DFT results

At the r2SCAN+rVV10//rev-vdW-DF2 level, the reaction Ni(tmeda)Cl2* + Al* → Ni(tmeda)Cl* + AlCl* on Al/Ni-terminated NiAl(110) precovered with 12.2 Al per nm² (1.64 nm² cell, tmeda: tetramethylethylenediamine) (remark: the same calculation in rev-vdW-DF2 missed its lab check on clean surfaces' barriers; the surface itself rearranges; the clean surface was searched harder than the layer; the clean surface's cell may differ in width) shows a change in transition-state energy from the clean surface, with both energies relative to the gas of -0.89 eV.
According to r2SCAN+rVV10//rev-vdW-DF2, H transfer to the surface (SiH$_{4}$* → SiH$_{3}$* + H*) on the Si-terminated NbSi$_{2}$(10$\bar{1}$2) slab with a preadsorbed Br layer of 6.5 atoms nm⁻² (1.53 nm² cell) (remark: the same calculation in rev-vdW-DF2 missed its lab check on clean surfaces' barriers; the surface itself rearranges; it binds differently on the clean surface) has a change in transition-state energy from the clean surface, with both energies relative to the gas of 1.35 eV.
According to r2SCAN+rVV10//rev-vdW-DF2, the reaction Ir(MeCp)(cod)* → Ir(cyclo[C(CH2)CHCHCHCH])(cod)* + H* on Ir(111) precovered with 3.7 NH per nm² (1.61 nm² cell, cod: 1,5-cyclooctadiene) (remark: the same calculation in rev-vdW-DF2 missed its lab check on clean surfaces' barriers; the layer has a lower arrangement that the search missed; the search may have missed a lower arrangement of the layer; it binds differently on the clean surface) has a change in transition-state energy from the clean surface, with both energies relative to the gas of 0.86 eV.
At the rev-vdW-DF2 level, the reaction Rh(acac)(cod)* → Rh(cyclo[CH2CH2CHCHCH2CHCHCH])(acac)* + H* on Rh(211) precovered with 1.1 acac per nm² (1.78 nm² cell, acac: acetylacetonate, cod: 1,5-cyclooctadiene) (remark: this method missed its lab check on clean surfaces' barriers; the clean surface was searched harder than the layer) shows a change in transition-state energy from the clean surface, with both energies relative to the gas of 0.12 eV.
At the RPBE//rev-vdW-DF2 level, the reaction Ru(EtCp)2* + H* → Ru(EtCp)* + EtCpH* on Al-terminated RuAl(100) precovered with 13.6 H per nm² (1.61 nm² cell, EtCpH: 1-ethylcyclopentadiene) (remark: only an estimate, as no saddle converged; it binds differently on the clean surface; the clean surface's cell may differ in width; the clean surface's value is doubtful) shows a change in transition-state energy from the clean surface, with both energies relative to the gas of -1.10 eV.
At the RPBE//rev-vdW-DF2 level, the dissociation of Ti(CH$_{3}$)Cl$_{3}$* into Ti(CH$_{3}$)Cl$_{2}$* and Cl* on the Si-terminated C54 TiSi$_{2}$(111) surface precovered with 17.6 Ti atoms/nm² (1.36 nm² cell) (remark: the program warned about an electronic state; the clean surface's value is doubtful) shows a change in transition-state energy from the clean surface, with both energies relative to the gas of -4.57 eV.
According to optB88-vdW//rev-vdW-DF2, the reaction Ru(CH2CHCHCH2)(PhEt)* + O* → Ru(PhEt)* + CH2CHCHCH2O* on Ru(0001) precovered with 7.5 O per nm² (1.59 nm² cell, PhEt: ethylbenzene) (remark: the same calculation in rev-vdW-DF2 missed its lab check on clean surfaces' barriers; the barrier may be far too high, as the path may not begin at the reactant's lowest pose; the clean surface was searched harder than the layer; only an estimate, as no saddle converged; the clean surface's cell may differ in width; the clean surface's value is doubtful; it binds differently on the clean surface) has a change in transition-state energy from the clean surface, with both energies relative to the gas of 1.62 eV.
At the r2SCAN+rVV10//rev-vdW-DF2 level, the reaction IrCl(CO)3* → IrCl(CO)2* + CO* on Al/Ir-terminated IrAl(110) precovered with 15.6 Ir per nm² (1.02 nm² cell) (remark: the same calculation in rev-vdW-DF2 missed its lab check on clean surfaces' barriers; the barrier may be far too high, as the path may not begin at the reactant's lowest pose; the clean surface's value is doubtful) shows a change in transition-state energy from the clean surface, with both energies relative to the gas of -0.54 eV.